formula & space group & system & theory & remark & hole mass (harmonic mean over directions) [m_e] \\
\hline
ilmenite-type LiNbO$_{3}$ & R$\bar{3}$ & +0.75% strain applied along the [1$\bar{1}$00] axis & r2SCAN & doubtful & 1.758 \\
AsGaCl$_{6}$ & R$\bar{3}$ & - & GLLB-SC & - & 1.579 \\
La$_{2}$FeAlO$_{6}$ & C2/m & +3% biaxial strain in (001), no Poisson relaxation & PBEsol & doubtful & 1.730 \\
Li$_{4}$Sr$_{4}$Bi$_{3}$Sb & I4mm & +1.5% strain applied along the [100] axis & GLLB-SC & - & 0.247 \\